compound, space group, system, theory, remark, highest phonon wavenumber at q = 0 (without LO–TO splitting) [cm⁻¹]
SnBaCl₄, "P4/mmm, no. 123", -, DFT (LDA), without LO-TO splitting, 219
CdGaInO₄, "R3m, no. 160", constrained to the InGaZnO₄ lattice, DFT-PBEsol, without LO-TO splitting, 708
RhAuS₂, "P2/c, no. 13", -, PET-OMat-S (machine-learned potential), without LO-TO splitting, 388
Ag₂CoSc₃, "P4/mmm, no. 123", -, MACE-MPA-0 (machine-learned potential), without LO-TO splitting, 227
Au₃V, "Pm3̄m, no. 221", -, DFT-PBEsol, without LO-TO splitting, 175
CuCa₃N₂O, "P4/mmm, no. 123", -, HSE12s, without LO-TO splitting, 684
Sn₅C₄O, "R3̄m, no. 166", -, DFT-PBEsol, without LO-TO splitting, 432
Rb2PbGe2Te4, C2/m, -, SevenNet-0 (machine-learned potential), without LO-TO splitting, 131
Bi₂Zn₃S₂Cl₈, "C2/m, no. 12", -, SevenNet-l3i5+D3(BJ) (machine-learned potential), without LO-TO splitting, 371
C₅Br₈F₄N₂O, "C2/c, no. 15", -, r2SCAN+rVV10, without LO-TO splitting, 1091
Zn₂Mg₅Se₃Te₄, "R3m, no. 160", -, PET-OMAD-S (machine-learned potential), without LO-TO splitting, 297
Pb2Sn4MgCdTe8, Fmmm, -, PET-MAD-S 1.6 (machine-learned potential), without LO-TO splitting, 170
Au₇Nb, "Fm3̄m, no. 225", -, hybrid DFT (HSE06), without LO-TO splitting, 152
ScAgIn2, Fm-3m, -, DFT-PBEsol, without LO-TO splitting, 193
A15 PbV₃, "Pm3̄n, no. 223", -, DFT (LDA), without LO-TO splitting, 246
RhLiSe₂, "P3̄m1, no. 164", -, DFT-PBEsol, without LO-TO splitting, 309